First-principles data

Q: What does transition-state theory on rev-vdW-DF2//r2SCAN+rVV10 (no better than guessing on published processes) give for the initial uptake of bis(2,4-dimethylpentadienyl)ruthenium after the inhibitor acetylacetone (enol) (100 Pa; a layer with a one-molecule gap in each cell wherever it stays) on bare Ru(0001) vs. methylated amorphous SiO2 standing in for SiOCH, σ(Si-CH3) = 2.8 nm⁻², σ(OH) = 1.4 nm⁻² (precursor at 10 Pa) (remark: this method missed its lab check on sticking probabilities; first steps on ideal surfaces, not a film's selectivity; one patch of a glass that a learned potential made; the slab may have a lower form; this approach missed its lab check on selectivity; uptake on Ru(0001) may be too high; uptake on SiOCH may be too low)?
A: The lg of the substrate-to-substrate uptake rate ratio, Ru(0001) divided by SiOCH, T = 150 °C is 8.2, the lg of the substrate-to-substrate uptake rate ratio, Ru(0001) divided by SiOCH, T = 250 °C is 6.2 and the lg of the substrate-to-substrate uptake rate ratio, Ru(0001) divided by SiOCH, T = 350 °C is 4.9.